First-principles data

Within MACE-MPA-0 (machine-learned potential), La₆GeTe₅ (#12) is found to have an E_form of -1.55 eV atom⁻¹.

Lanthanum at the barium position (La_Ba) in BaIrGa₆ (#123) (1 in every 4 substituted) was studied in vdW-DF2 (remark: doubtful: it includes the strain energy of another functional's geometry), where its substitutional energy equals 0.20 eV.

the Mg₅HfAg₄(110) surface (#123) (8.9 Å thick film) was studied in PBEsol, where its electron work function equals 3.94 eV.

Within r2SCAN, a neutral copper vacancy defect (Vac_Cu) (9-fold site) in La₃Cu₃Al (#11) (28-site supercell) (remark: doubtful: the result may have an error that comes from the set-up or the analysis) is found to have an avg. 1NN radial relaxation around the defect (+ outward, − inward) of 0.190 Å.

Gallium at the magnesium position (Ga_Mg) in ordered Mg₀.₅Zn₀.₅Ag (#225) (1 in every 8 substituted) was studied in PBEsol+SOC, where its D(E) averaged from about 0.4 eV below to about 0.4 eV above E_F equals 0.261 states/eV per atom.

Scandium at the yttrium position (Sc_Y) (next to 12 Ir, 1 Y and 3 Zr) in Y₃ZrIr₈ (#8) (1 in every 9 substituted) was studied in PBEsol, where its length of lattice vector a equals 9.114 Å, its cell length b equals 5.262 Å, its lattice parameter c equals 9.118 Å, its mean dopant–neighbour distance over the 16 closest atoms equals 3.077 Å and its ΔV_atom/V_atom equals -0.520 %.

Within PBEsol, the Ba₂TbNbO₆(100) surface (#87) (8.9 Å thick film) is found to have a surface formation energy of 1.01 J m-2.

Zr4V8W4CN7 (Fmm2) was studied in r2SCAN+SOC, where its D(E) averaged from about 0.4 eV below to about 0.4 eV above E_F equals 0.464 states/eV per atom.